Computed values

formula	space group	functional	density ρ [g/cm3]	nearest-neighbor distance averaged over all atoms [Å]	lattice parameter a [Å]	c [Å]	d_avg (Ga site to first-shell neighbours) [Å]
ScGa3O6	P-3m1, #164	GGA-PBEsol	5.473	1.958	3.218	11.84	1.974